Simulation summary

## InAlN2 (space group Cm)
PET-OMAD-S (machine-learned potential) results
formation energy: -0.7 eV/atom

## CsCl-type LaHg (space group Pm-3m)
PET-MAD-S 1.6 (machine-learned potential) results
formation energy: -0.6 eV/atom

## Ru3Sb (space group Pmmn)
SCAN results
remark: doubtful: it includes the strain energy of another functional's geometry
formation energy: 0.2 eV/atom

## Ge4SSe3 (space group P4/mmm)
PBEsol results
formation energy: -0.2 eV/atom

## AlB5N6 (space group P-62m)
PBE+D3(BJ) results
formation energy: -1.1 eV/atom

## HfV4N5 (space group I4/m)
r2SCAN results
formation energy: -1.4 eV/atom

## Ta2V2GeSi7 (space group Imm2)
PBE results
formation energy: -0.3 eV/atom

## SiTeH2 (space group P4/mmm)
PBEsol results
formation energy: 0.2 eV/atom

## BeCd3O4 (space group P3m1)
MACE-MPA-0+D3(BJ) (machine-learned potential) results
formation energy: -1.3 eV/atom

## Ge3SiC2 (space group P3m1)
LDA results
remark: doubtful: it includes the strain energy of another functional's geometry
formation energy: 0.4 eV/atom

## orthorhombic BiNiO3 (space group Pnma)
PBE results
remark: doubtful: it includes the strain energy of another functional's geometry
formation energy: -1.0 eV/atom

## VNi3N (space group Pm-3m)
SevenNet-l3i5 (machine-learned potential) results
formation energy: 0.0 eV/atom